{"formula": "Zn2Fr3F8", "sg": "R-3m, no. 166", "xc": "hybrid DFT (HSE06)", "calculated bandgap energy [eV]": 0.00}
{"formula": "InIr2Y2", "sg": "C2/c, no. 15", "xc": "DFT (r2SCAN)", "calculated bandgap energy [eV]": 0.00}
{"formula": "C8H6Br2O", "sg": "P212121, no. 19", "xc": "hybrid DFT (HSE06)", "calculated bandgap energy [eV]": 4.12}
{"formula": "Rb2KZn2F7", "sg": "I4/mmm", "xc": "hybrid DFT (HSE06)", "calculated bandgap energy [eV]": 6.61}
{"formula": "Y3Sc2", "sg": "R-3m", "xc": "DFT (r2SCAN)", "calculated bandgap energy [eV]": 0.00}
{"formula": "AlGe", "sg": "P-1, no. 2", "xc": "hybrid DFT (HSE06)", "calculated bandgap energy [eV]": 0.00}
{"formula": "FeCo2Ni", "sg": "P4/mmm", "xc": "hybrid DFT (HSE06)", "calculated bandgap energy [eV]": 0.00}
{"formula": "Ba2MgSi2O7", "sg": "P-421m", "xc": "hybrid DFT (HSE06)", "calculated bandgap energy [eV]": 6.27, "measured": "Ba2MgSi2O7 (phase not stated): band gap 7.44 eV (approximate, host of Eu-doped phosphor, photoluminescence excitation)"}
{"formula": "CdK2CsI5", "sg": "I4/mcm, no. 140", "xc": "hybrid DFT (HSE06)", "calculated bandgap energy [eV]": 3.50}
{"formula": "Li3NaGeO4", "sg": "I41/a, no. 88", "xc": "hybrid DFT (HSE06)", "calculated bandgap energy [eV]": 5.64}
{"formula": "In3BiSe", "sg": "P21/m", "xc": "hybrid DFT (HSE06)", "calculated bandgap energy [eV]": 0.00}
{"formula": "CoRbF4", "sg": "P-1, no. 2", "xc": "hybrid DFT (HSE06)", "calculated bandgap energy [eV]": 4.14}
{"formula": "Ir2CaO6", "sg": "P-31m, no. 162", "xc": "hybrid DFT (HSE06)", "calculated bandgap energy [eV]": 1.46}
{"formula": "Mn5Co3", "sg": "Cmmm", "xc": "DFT (r2SCAN)", "calculated bandgap energy [eV]": 0.00}
{"formula": "Sn3KBr7", "sg": "C2/m, no. 12", "xc": "hybrid DFT (HSE06)", "calculated bandgap energy [eV]": 2.49}
{"formula": "In3HfI7", "sg": "Cm", "xc": "r2SCAN+rVV10", "calculated bandgap energy [eV]": 1.51}